* ZrO2/SiO2 on Si(001), mean line of the regular Zr atoms inside the amorphous ZrO2 in a stack: PBEsol on HSE06 geometries (remark: one small model of the interface) standard deviation over atoms of the initial-state Zr 3d shift 0.20 eV
* m-ZrO$_2$(001) on a-SiO$_2$, mean line of the regular Zr atoms inside the monoclinic ZrO2 in a stack: PBEsol on HSE06 geometries (remark: one small model of the interface) standard deviation over atoms of the initial-state Zr 3d shift 0.08 eV